Crystal & Symmetry & Case & Functional & Remark & Mean electron effective mass [electron masses] \\
\hline
ordered In0.8Al0.2P0.4Sb0.6 & C2 & applied [001]–[010] shear of +1.8% & DFT (PBEsol) & doubtful: the gap is so narrow that the bands may be inverted & 0.03 \\